First-principles data

| crystal | symmetry | system | theory | remark | result |
|---|---|---|---|---|---|
| HfVS2Te2 | P2/m | 2D sheet, 1 layer | DFT (LDA) | - | WF 5.28 eV |
| (11-20) ordered Hg0.5Zn0.5Se0.25Te0.75 surface | P3m1 | 6.6 Å film | WC | doubtful: it includes the strain energy of another functional's geometry | surface formation energy 0.26 J/m2 |
| Mg2Th | Fd-3m | neutral Th_{Mg}, 24-atom cell, Mg-rich | MS-PBEl | doubtful: it includes the strain energy of another functional's geometry | E_f 0.34 eV |
| potassium borohydride (KBH4) | P4_2/nmc | (001)-oriented surface, 16.3 Å film | DFT-r2SCAN | - | valence band maximum below the vacuum level 6.96 eV |